First-principles data

amorphous SiO2 with 4.1 OH/nm², methoxo(methyl)bis(methylcyclopentadienyl)hafnium adsorbed, cell footprint 1.45 nm², gas pressure set to 10 Pa by transition-state theory on HSE06-D3(BJ)//r²SCAN+rVV10 (remark: not checked against measurements; one patch of a glass that a learned potential made; the reference surface relaxed to a lower form; the slab has a lower form) -> log10 of the equilibrium fractional coverage by the intact molecule, ignoring reactions (250 °C) -0.5
clean W(110), diethyl disulfide adsorbed, cell footprint 1.13 nm², gas pressure set to 10 Pa by transition-state theory on rev-vdW-DF2//r²SCAN+rVV10 (remark: this method missed its lab check on desorption; a lower, reacted state exists) -> log10 of the equilibrium fractional coverage by the intact molecule, ignoring reactions (250 °C) 0.0
NH2/NH-terminated amorphous Si3N4 (4.3 NH2/nm², 4.3 NH/nm²), HfCl4 adsorbed on a full inhibitor layer of 1,2-ethanedithiol (bound by ethanedithiol + NH2* → C2H5S2* + NH3; 3.4 per nm²), less one molecule per cell,, cell footprint 1.16 nm², gas pressure set to 10 Pa by transition-state theory on optB88-vdW//r²SCAN+rVV10 (remark: not checked against measurements; one patch of a glass that a learned potential made; the reference layer relaxed to a lower form; the slab has a lower form; with estimated vibrations) -> log10 of the equilibrium fractional coverage by the intact molecule, ignoring reactions (250 °C) -2.0
clean Cu(111), trihydrido(trimethylamine)aluminium adsorbed, cell footprint 0.88 nm², gas pressure set to 10 Pa by transition-state theory on rev-vdW-DF2//r²SCAN+rVV10 (remark: this method missed its lab check on desorption) -> log10 of the equilibrium fractional coverage by the intact molecule, ignoring reactions (250 °C) -0.1
clean Ru(0001), bis(acetylacetonato)dicarbonylruthenium adsorbed on a full inhibitor layer of (dimethylamino)trimethylsilane (bound by SiMe3(NMe2) → SiC5H14N* + ½ H2; 1.9 per nm²), less one molecule per cell,, cell footprint 1.57 nm², gas pressure set to 10 Pa by transition-state theory on rev-vdW-DF2//r²SCAN+rVV10 (remark: not checked against measurements; with estimated vibrations) -> log10 of the equilibrium fractional coverage by the intact molecule, ignoring reactions (250 °C) 0.0
amorphous HfO2 with 6.7 OH/nm², dicarbonyl(cyclopentadienyl)(ethyl)ruthenium adsorbed, cell footprint 1.19 nm², gas pressure set to 10 Pa by transition-state theory on optB88-vdW//r²SCAN+rVV10 (remark: not checked against measurements; one patch of a glass that a learned potential made) -> log10 of the equilibrium fractional coverage by the intact molecule, ignoring reactions (250 °C) -4.1
amorphous Al2O3 with 7.2 OH/nm², WF6 adsorbed, cell footprint 1.11 nm², gas pressure set to 10 Pa by transition-state theory on ωB97M-V//r²SCAN+rVV10 (remark: not checked against measurements; includes a surface proton's move; one patch of a glass that a learned potential made; the slab has a lower form) -> log10 of the equilibrium fractional coverage by the intact molecule, ignoring reactions (250 °C) 0.0
clean TiN(100), dicarbonyl(cyclopentadienyl)cobalt adsorbed, cell footprint 1.16 nm², gas pressure set to 10 Pa by transition-state theory on optB88-vdW//r²SCAN+rVV10 (remark: not checked against measurements; the adsorbed molecule has a nearly broken bond) -> log10 of the equilibrium fractional coverage by the intact molecule, ignoring reactions (250 °C) 0.0
clean Mo(110), tricarbonyl(cycloheptatriene)molybdenum adsorbed on a full inhibitor layer of bis(dimethylamino)dimethylsilane (bound by SiMe2(NMe2)2 → SiC6H17N2* + ½ H2; 2.0 per nm²), less one molecule per cell,, cell footprint 1.54 nm², gas pressure set to 10 Pa by transition-state theory on optB88-vdW//r²SCAN+rVV10 (remark: not checked against measurements; the adsorbed molecule has taken so much charge that it has all but reacted; with estimated vibrations) -> log10 of the equilibrium fractional coverage by the intact molecule, ignoring reactions (250 °C) 0.0